hexagonal WO3 [P6/mmm] (-3% (10-10) biaxial strain, out-of-plane dimension fixed) was studied in SevenNet-0 (machine-learned potential), where its energy relative to the unstrained structure equals 43.88 meV/atom and its average in-plane stress (σxx + σyy)/2 (tensile > 0) equals -16.08 GPa.
Within PBEsol, Cu2Al3 [P-3m1] (+1.6% biaxial strain in the (0001) plane, other dimensions held) is found to have a density of electronic states g(E) within roughly 0.2 eV on either side of the Fermi level of 0.276 states/eV per atom, an energy relative to the unstrained structure of 6.200 meV/atom and an average in-plane stress (σxx + σyy)/2 (tensile > 0) of 4.055 GPa.
ZnSnPAs [I212121] was studied in PBEsol (remark: doubtful: the gap is so narrow that the bands may be inverted), where its electron effective mass equals 0.02 mₑ.
Within r2SCAN, ordered Sn0.25Si0.75O2 [C2] is found to have an electron effective mass of 0.77 mₑ.
Within PBEsol, Li2CuTi [P4/mmm] (under 16 GPa) is found to have an atomic volume of 12 Å³ per atom.
CuSnO2 [P4/nmm] was studied in HSEsol, where its calculated band gap Eg equals 0.0 eV.
KCu7O4 [C2/m] was studied in PBE+D4, where its calculated smallest direct gap equals 0.718 eV.
Ti5MnSn3 [P63/mcm] was studied in PBE, where its enthalpy of formation equals -0.3 eV/atom.